Calculations on Ge2In4STe (space group I-4, no. 82) with SOGGA yield a V/N of 29.4 Å³ per atom.

Calculations on CsI4In2Tl (space group P2/m, no. 10) (+0.5% uniaxial strain along [010]) with LAK yield a calculated E_gap of 2.25 eV.

With HSE06, we obtain for CdHgS2 (space group P-4m2, no. 115) (at 2 GPa) a relative change in volume ΔV/V0 of -3.084 %.

With r²SCAN, we obtain for CdHg2Zn2Se5 (space group R3m) (+2.4% biaxial strain in the (0001) plane) a V/N of 27.4 Å³ per atom.